First-principles data

amorphous InGaZnO4 of low density (5.24 g/cm³), O atom (bonded to 1 In, 1 Ga and 1 Zn; 2.72 Å from the defect) at an O vacancy holding one H (charge +1; as H on metal; the missing O was bonded to 1 In and 2 Zn; nearest metals Zn at 1.8 Å, In at 2.2 Å, Zn at 2.9 Å, Ga at 3.1 Å and Ga at 3.2 Å) | r2SCAN (remark: not checked against measurements; a learned potential made the glass; without the cell's charged background, about 0.2 eV higher per unit of positive charge; with the core hole its sign may differ) | initial-state O 1s core-level binding energy shift relative to the O average in the defect-free film: 0.02 eV | initial-state O 1s core-level binding energy shift relative to the same atom in the defect-free structure: 0.08 eV
amorphous InGaZnO_x (In/Ga/Zn molar ratio 5/1/6), O atom (bonded to 1 In and 3 Zn; 4.00 Å from the defect) at interstitial H (charge -1; as a hydroxyl; nearest metals In at 2.5 Å, In at 2.6 Å, Zn at 2.6 Å, Zn at 2.7 Å and In at 2.9 Å) | r2SCAN (remark: not checked against measurements; a learned potential made the glass; it may ionize in a larger cell; metals trap two of the electrons, and in HSE06 such forms are almost never as stable as charge +1; includes a lasting rearrangement of the glass; without the cell's charged background, about 0.2 eV higher per unit of positive charge; with the core hole its sign may differ) | initial-state O 1s core-level binding energy shift relative to the O average in the defect-free film: -0.04 eV | initial-state O 1s core-level binding energy shift relative to the same atom in the defect-free structure: -0.07 eV
amorphous In-Ga-Zn oxide (In:Ga:Zn = 1:3:2), O atom (bonded to 1 In, 1 Ga and 1 Zn; 3.56 Å from the defect) at an O vacancy holding one H (charge -1; as H on metal; the missing O was bonded to 2 In, 1 Ga and 1 Zn; nearest metals In at 2.0 Å, In at 2.2 Å, Ga at 2.2 Å, Zn at 2.3 Å and Ga at 3.5 Å) | r2SCAN (remark: not checked against measurements; a learned potential made the glass; metals trap two of the electrons, and in HSE06 such forms are almost never as stable as charge +1; without the cell's charged background, about 0.2 eV higher per unit of positive charge; with the core hole its sign may differ) | initial-state O 1s core-level binding energy shift relative to the O average in the defect-free film: -0.29 eV | initial-state O 1s core-level binding energy shift relative to the same atom in the defect-free structure: -0.16 eV
amorphous InGaZnO_x (In/Ga/Zn molar ratio 2/1/1), O atom (bonded to 2 In, 1 Ga and 1 Zn; 2.97 Å from the defect) at an O vacancy holding two H (charge +2; as one H on metal and a hydroxyl; the missing O was bonded to 3 In and 1 Zn; nearest metals Zn at 1.8 Å, In at 2.1 Å, In at 2.4 Å, In at 2.4 Å and Ga at 3.8 Å) | r2SCAN (remark: not checked against measurements; a learned potential made the glass; without the cell's charged background, about 0.2 eV higher per unit of positive charge; with the core hole its sign may differ) | initial-state O 1s core-level binding energy shift relative to the O average in the defect-free film: 0.60 eV | initial-state O 1s core-level binding energy shift relative to the same atom in the defect-free structure: 0.22 eV
amorphous InGaZnO_x (In/Ga/Zn molar ratio 1/2/1), O atom (bonded to 1 In, 1 Ga and 2 Zn; 3.87 Å from the defect) at interstitial H (charge -1; as H on metal; nearest metals Ga at 1.6 Å, Zn at 2.1 Å, Ga at 2.7 Å, Ga at 3.1 Å and Ga at 3.2 Å) | r2SCAN (remark: not checked against measurements; a learned potential made the glass; usually not the lowest form at this charge; includes a lasting rearrangement of the glass; without the cell's charged background, about 0.2 eV higher per unit of positive charge; with the core hole its sign may differ) | initial-state O 1s core-level binding energy shift relative to the O average in the defect-free film: -0.17 eV | initial-state O 1s core-level binding energy shift relative to the same atom in the defect-free structure: -0.14 eV